Simulation summary

[PBEsol+DMFT] MnBiNbO5 in P1: max. long-lived d moment (PM state) = 4.836 μB, maximum equal-time d-shell moment = 4.853 μB
[revTPSS] Hf2NbIr9 in P-3m1 (remark: doubtful: it includes the strain energy of another functional's geometry): formation energy per atom = -0.75 eV per atom
[vdW-DF3-opt2] (11-20)-oriented Ti2Nb2C3N surface in R-3m, 7.7-Å-thick slab: work function = 4.00 eV
[r2SCAN meta-GGA] ScTa2Al4 in I4/mmm, tantalum-site hafnium, 1 in every 8 substituted: electronic density of states near the Fermi level (within about 0.4 eV) = 0.461 states/eV per atom
[r2SCAN meta-GGA] Zn2GeSe4 in I-42d: reciprocal of the direction-averaged inverse hole effective mass = 1.628 mₑ
[SevenNet-0 (machine-learned potential)] LiYbCu2P2 in P-3m1, (10-10) surface, 13.6 Å film: γ_surf = 1.27 J/m²
[HSE06 hybrid DFT] CdZn2O3 in Cc, (010) surface, 10.1 Å film: IP = 6.35 eV
[HISS+SOC] HfSSe in Cm, 2D sheet, 2 monolayers: computed lowest direct bandgap = 1.787 eV
[DFT (PBEsol)] (11-20)-oriented KLi2AcBi2 surface in P-3m1, 4.9-Å-thick slab: IP = 3.38 eV
[r2SCAN meta-GGA] Zr2Ir6B in Fm-3m, (111) surface, 4.6 Å film: work function = 4.88 eV
[r2SCAN meta-GGA] LaRhGe in P6_3/mmc: average volume per atom = 22.4 A^3/atom
[r2SCAN meta-GGA] V4AuC3 in P6_3/mmc, gold-site gallium, 25% Ga substitution: electronic density of states near the Fermi level (within about 0.4 eV) = 0.518 states/eV per atom
[MACE-MPA-0 (machine-learned potential)] HfZrCuSi4 in Cmcm: wavenumber of the lowest-lying optical phonon at the Brillouin zone centre (negative if imaginary) = 70.35 cm-1
[DFT (PBEsol)] FeAl2B2 in P4/mbm, neutral B-on-Fe antisite, 40-atom cell: electronic density of states near the Fermi level (within about 0.4 eV) = 0.343 states/eV per atom, electron spin polarization in an energy window around EF = 0.74 %, largest atomic spin magnetic moment = 0.413 μB
[HSE06+D3(BJ)] WMo2ReSe8 in Pm, 2D sheet, 1L nanosheet: computed band gap = 0.00 eV
[rev-vdW-DF2] La3InO3 in C2/m, neutral carbon interstitial, simulation box of 28 atoms (remark: doubtful): electronic density of states near the Fermi level (within about 0.4 eV) = 0.297 states/eV per atom